Computed values

When Bi₂SeTe₂ (No. 160) is calculated with r2SCAN (remark: doubtful: it includes the strain energy of another functional's geometry), the energy difference ΔE with respect to the Cm phase is -67.98 meV per atom. We ran PBEsol on GaAlN₂ (No. 156) (remark: doubtful: it includes the strain energy of another functional's geometry) and found that its energy difference ΔE with respect to the Cm phase is 4.89 meV per atom. When 6H-SiC (started as P63mc) is calculated with LAK (remark: doubtful: it includes the strain energy of another functional's geometry), the energy difference ΔE with respect to the Cm phase is -715.2 meV per atom. When Pb₂ZrTiO₆ (No. 99) is calculated with MACE-MPA-0+D3(BJ) (machine-learned potential), the energy difference ΔE with respect to the Cm phase is -6.24 meV per atom.